[HSE06] C7H7KO6S(001) surface [P-1], terminated by 2 O, with K beneath, from the bulk band edges: EA = 2.49 eV
[r2SCAN] thiospinel FeRh2S4(100) surface, Fe-terminated, with 2 S beneath, from the bulk band edges: EA = 5.12 eV
[HSE06] Ca4N2S(130) surface [Cmcm], CaS-terminated, with 2 Ca beneath, from the bulk band edges: EA = 1.67 eV
[HSE06] Ca2Ru2O7(010) surface [Ima2], terminated by a half layer of O, with a half layer of Ca2Ru2, a half layer of O and O beneath, from the bulk band edges: EA = 4.71 eV
[r2SCAN] MgB7 [Imma], (110) surface, ending in Mg over 2 B, from the bulk band edges: EA = 3.14 eV
[HSE06] Te(11-20) surface [R-3], Te-terminated, with Te and Te beneath, from the bulk band edges: EA = 4.22 eV [experiment: Te (P3121): electron affinity 4.6 eV]
[r2SCAN+rVV10] ordered GeTe0.75Se0.25(010) surface [P2/c], terminated by 2 Te, with 2 Ge beneath, from the bulk band edges: EA = 4.08 eV
[HSE06] ordered Zr0.75Ti0.25O2(001) surface [I-42m], terminated by 2 O, with 2 Zr beneath, from the bulk band edges: EA = 3.58 eV
[r2SCAN] skutterudite Co2Ge3S3(11-20) surface, S-terminated, with Ge beneath, from the bulk band edges: EA = 4.06 eV
[r2SCAN] GeO2(010) surface [Pna21], O-terminated, with Ge, O and O beneath, from the bulk band edges: EA = 5.76 eV
[r2SCAN] AgCu3O2(02-21) surface [R-3m], O-terminated, with AgCu3 beneath, from the bulk band edges: EA = 4.17 eV
[HSE06] alpha-NaFeO2-type KBiSe2(10-11) surface, terminated by a half layer of Bi, with Se beneath, from the bulk band edges: EA = 3.15 eV
[r2SCAN] CuZn2IrO6(10-2) surface [P21/c], terminated by a half layer of Cu, with O beneath, from the bulk band edges: EA = 5.83 eV
[r2SCAN+rVV10] SrAs [P-62m], (10-11) surface, ending in half a plane of Sr over As, from the bulk band edges: EA = 2.48 eV
[HSE06] CsKMo3O10 [P-1], (001) surface, ending in O over Cs, from the bulk band edges: EA = 2.83 eV
[r2SCAN] KY(SeO3)2(001) surface [Pnma], terminated by 2 O, with Se and Y beneath, from the bulk band edges: EA = 1.63 eV
[r2SCAN] Sr2ScO3F(100) surface [P4/nmm], Sr2ScO3F-terminated, with Sr2ScO3F beneath, from the bulk band edges: EA = 0.05 eV
[HSE06] Sr3V2H2O5(103) surface [Immm], terminated by a half layer of O, with Sr beneath, from the bulk band edges: EA = 1.57 eV
[HSE06] BaCaFeF7 [P2/c], (001) surface, ending in 3 F over Ba, from the bulk band edges: EA = 3.05 eV
[HSE06] orthorhombic MgSiN2 [Pna21], (010) surface, ending in N over MgSi, from the bulk band edges: EA = 0.86 eV
[r2SCAN+U] trirutile NiSb2O6(100) surface, terminated by 3 O, with NiSb2 beneath, from the bulk band edges: EA = 6.69 eV
[HSE06] GeF3(210) surface [Fm-3m], F-terminated, with F and Ge2F2 beneath, from the bulk band edges: EA = 3.72 eV
[HSE06] C28H28Br2Cd2N4O10(101) surface [P-1], terminated by a half layer of H, with H, O, H, a half layer of H and 2 H beneath, from the bulk band edges: EA = 2.35 eV
[r2SCAN] Ag3P11 [Cm], (11-1) surface, ending in half a plane of Ag over P, from the bulk band edges: EA = 3.84 eV
[r2SCAN] Nd2HgO4 [C2/m], (311) surface, ending in NdO over O, from the bulk band edges (remark: 4f levels left out): EA = 2.39 eV
[HSE06] Na3GaS3 [P21/c], (001) surface, ending in S over Na, from the bulk band edges: EA = 1.81 eV
[r2SCAN+rVV10] MgZn2Te3(010) surface [Cc], MgZnTe2-terminated, with MgZnTe2 beneath, from the bulk band edges: EA = 3.41 eV
[HSE06] CrMoO4F [P4/nmm], (100) surface, ending in O over CrMoO2F, from the bulk band edges: EA = 4.64 eV
[r2SCAN] Sr4Zn3F14(11-20) surface [P-62m], terminated by 2 F, with 2 F and Sr4F2 beneath, from the bulk band edges: EA = 1.94 eV
[r2SCAN] NaTb(SO4)2·H2O(10-10) surface [P3121], terminated by a half layer of H, with a half layer of H, O (out of OH) and O beneath, from the bulk band edges (remark: 4f levels left out): EA = 0.57 eV
[r2SCAN] SrYBS4(010) surface [P21/m], S-terminated, with SrYBS2 beneath, from the bulk band edges: EA = 3.74 eV
[HSE06] alpha-PbO2-type ZnF2(011) surface, F-terminated, with Zn beneath, from the bulk band edges: EA = 3.19 eV